Simulation summary

[PBEsol] (2×1) reconstruction of clean Si(001), band of the wag of SiH2 bonded to Ge and Si (one mode per cell) at the reacting site after the step Si2H6(g) → Si2H5* + H* (at neighbouring atoms of two dimers in one row (bare Si and bare Ge)), simulation cell of 2.4 nm² (remark: the product may have lower forms): harmonic wavenumber = 620 cm-1
[r2SCAN+rVV10] (-111) facet of monoclinic HfO2 hydroxylated to 2.3 terminal and 2.3 bridging OH sites per nm², band of the bend of OH bonded to Hf (one mode per cell) at the reacting site before the step O-H* + HfCl4 → O-HfCl3* + HCl, simulation cell of 1.3 nm² (remark: such values missed their lab check in r2SCAN+rVV10): harmonic wavenumber = 692 cm-1